First-principles data

LC-ωPBE-D3(BJ)/SMD//B3LYP-D4 gives the hydrolysis of the Si–N linkage of the Si(OH)₂-NH moiety in a ring-shaped silicon nitride model cluster, Si(OH)₂NH(SiH₂NH)₃, in water with H₃O⁺ acting as the acid (associative alternative to the lowest reaction path identified, at 1 M etchant with 3 more explicit waters) (remark: this method missed its lab check; ωB97M-V's Si-N barriers are far below those from measured etch rates) an activation free energy at 25 °C (largest rise from the reactants or any earlier minimum) of 52.6 kJ mol⁻¹.

ωB97M-V/C-PCM//B3LYP-D4 gives aqueous Si-O scission with H₂F₃⁻ as the etching species (Si(OH)₃-OSi(OH)₃ cluster for SiO₂) (associative pathway, 3 additional explicit waters, etchant concentration 1 mol/L) (remark: this method missed its lab check) an activation free energy at 25 °C (largest rise from the reactants or any earlier minimum) of 39.1 kJ mol⁻¹ and a log10 of the per-bond transition state theory rate in s⁻¹ at 25 °C in 1 M etchant of 5.9.

PBE0-D3(BJ)/SMD//B3LYP-D4 gives the aqueous cleavage of the Si-O bond of Si(OH)2F-OSiH3 (a cluster model of SiO2) by H3PO4 with H3O⁺ (3 further explicit waters, etchant at 1 mol/L, its parts already together, an alternative to the lowest path found, associative path) (remark: this method missed its lab check) an activation free energy at 25 °C (largest rise from the reactants or any earlier minimum) of 62.4 kJ mol⁻¹.

ωB97M-V/SMD//B3LYP-D4 gives the aqueous cleavage of the Si-O bond of Si(OSiH3)2(OH)-OSiH3 (a cluster model of SiO2) by water (helped by acetic acid) (3 further explicit waters, etchant at 1 mol/L, associative path) (remark: this method missed its lab check) an activation free energy at 25 °C (largest rise from the reactants or any earlier minimum) of 85.9 kJ mol⁻¹, a log10 of the per-bond transition state theory rate in s⁻¹ at 25 °C in 1 M etchant of -2.3 and a log_10 of the per-bond second-order Eyring rate constant (M⁻¹ s⁻¹) at 25 °C in the dilute limit of -2.3.

PBE0-D3(BJ)/SMD//B3LYP-D4 gives the aqueous cleavage of the Ga-O bond of [Ga(OH)3-OSi(OH)3]⁻ (a cluster model of a silicate of Ga) by acid hydrolysis with H3O⁺ (3 further explicit waters, etchant at 1 mol/L, hydrolysis) (remark: this method missed its lab check; the metal has fewer neighbors than in many solids, so may react far more easily than its film; the metal may hold too few waters; ωB97M-V's barriers on metals are below measured ones; forms with a further bridge, which can be much lower, were left out) an activation free energy at 25 °C (largest rise from the reactants or any earlier minimum) of 36.3 kJ mol⁻¹ and a log10 of the per-bond transition state theory rate in s⁻¹ at 25 °C in 1 M etchant of 6.4.

ωB97M-V/SMD//B3LYP-D4 predicts that the aqueous GeF₃-OGe(OH)₃ + F⁻ reaction (Ge–O cleavage, GeO₂ cluster model) (associative pathway, 3 additional explicit waters, etchant concentration 1 mol/L) (remark: this method missed its lab check) has an activation free energy at 25 °C (largest rise from the reactants or any earlier minimum) of 36.5 kJ mol⁻¹ and a log10 of the per-bond transition state theory rate in s⁻¹ at 25 °C in 1 M etchant of 6.4.

ωB97M-V/C-PCM//B3LYP-D4 predicts that aqueous Si-O scission with OH⁻ as the etching species (Si(OH)₃-OSiF₃ cluster for SiO₂) (associative alternative to the lowest reaction path identified, at 1 M etchant with 3 more explicit waters) (remark: this method missed its lab check) has an activation free energy at 25 °C (largest rise from the reactants or any earlier minimum) of 57.0 kJ mol⁻¹.

ωB97M-V/C-PCM//B3LYP-D4 gives the aqueous cleavage of the B-N bond of B(NH2)(OH)-NHB(NH2)2 (a cluster model of boron nitride) by OH⁻ (3 further explicit waters, etchant at 1 mol/L, associative path) (remark: this method missed its lab check) an activation free energy at 25 °C (largest rise from the reactants or any earlier minimum) of 84.9 kJ mol⁻¹ and a log10 of the per-bond transition state theory rate in s⁻¹ at 25 °C in 1 M etchant of -2.1.

r²SCAN-D4/SMD//B3LYP-D4 predicts that the aqueous cleavage of the Si-N bond of SiCl(OH)2-NHSiH3 (a cluster model of nitride with leftover Cl) by F⁻ (3 further explicit waters, etchant at 1 mol/L, associative path) (remark: this method missed its lab check; a lower path may exist; ωB97M-V's Si-N barriers are far below those from measured etch rates) has an activation free energy at 25 °C (largest rise from the reactants or any earlier minimum) of 74.9 kJ mol⁻¹ and a log10 of the per-bond transition state theory rate in s⁻¹ at 25 °C in 1 M etchant of -0.3.

PBE0-D3(BJ)/SMD//B3LYP-D4 predicts that the Ga-O cleavage reaction in the wet etch of Ga silicate by aqueous OH⁻ (model cluster Ga(OH)₂(H₂O)-OSi(OH)₃) (with 3 extra water molecules treated explicitly, 1 mol L⁻¹ etchant, via hydrolysis) (remark: this method missed its lab check; the metal has fewer neighbors than in many solids, so may react far more easily than its film; the metal may hold too few waters; ωB97M-V's barriers on metals are below measured ones; forms with a further bridge, which can be much lower, were left out) has an activation free energy at 25 °C (largest rise from the reactants or any earlier minimum) of 61.1 kJ mol⁻¹ and a log10 of the per-bond transition state theory rate in s⁻¹ at 25 °C in 1 M etchant of 2.1.

LC-ωPBE-D3(BJ)/SMD//B3LYP-D4 gives F⁻-induced Si-O bond rupture with NH₄⁺ present in the Si(OSiH₃)₂(OH)-OSiH₃ cluster model of SiO₂ in aqueous media (3 additional explicit water molecules, 1 M preassociated etchant, associative pathway) (remark: this method missed its lab check) an activation free energy at 25 °C (largest rise from the reactants or any earlier minimum) of 75.3 kJ mol⁻¹ and a log10 of the Eyring rate constant per bond (s⁻¹) at 25 °C and 1 M preassociated etchant of -0.4.

LC-ωPBE-D3(BJ)/SMD//B3LYP-D4 gives the aqueous scission of the silicon–oxygen bond in Si(OH)₃-OSi(OH)₃ (a molecular model for SiO₂) by H₃PO₄ in the presence of H₃O⁺ (extra explicit H2O: 3, etchant: 1 mol/L, preassociated, mechanism: associative, path: alternative to lowest found) (remark: this method missed its lab check) an activation free energy at 25 °C (largest rise from the reactants or any earlier minimum) of 68.1 kJ mol⁻¹.